| Formula | Space group | Case | Theory | Remark | ΔE_sub [eV] |
|---|---|---|---|---|---|
| Ga4Ni3RhY2 | C222, No. 21 | Co_Ni (4-fold site), 1 out of 9 | SevenNet-l3i5 (machine-learned potential) | - | 0.28 |
| TcSrO3 | C2/m, No. 12 | In_Tc, 1 out of 6 | PBEsol | - | 2.63 |
| thortveitite-type In2Ge2O7 | C2/m, No. 12 | Cr_Ge, 1 out of 8 | vdW-DF-cx | doubtful: it includes the strain energy of another functional's geometry | -0.96 |
| W2S2SeTe | P3m1, No. 156 | Sb_Te (site 1 of 2), 1 out of 8 | HSE06 | doubtful: it includes the strain energy of another functional's geometry | 0.84 |